Computed values

Calculations on [V(H2O)6]³⁺(aq) (geometry: octahedral, multiplicity: 3) with B3LYP-D4/C-PCM with 12 explicit outer waters yield an average vanadium–water bond length of 2.020 Å, a mean number of H-bonds donated by the solute to the outer waters of 12 and a mean count of accepted hydrogen bonds from outer-sphere water of 0.0.